Computed values

Va<sub>F</sub><sup>0</sup> (site 1 of 3) in monoclinic Na<sub>3</sub>AlF<sub>6</sub> (40-atom simulation cell) was studied in DFT (r2SCAN), where its mean outward shift of the defect site's first shell of neighbours equals -0.003 Å and its largest shift of a host atom equals 0.083 Å. Within HISS, Se substituting for Te (site 5 of 5) in HfTi4Te10 (space group P-3m1) (1 in 30) is found to have a density of states within about 0.4 eV of the Fermi level of 0.251 states/eV per atom.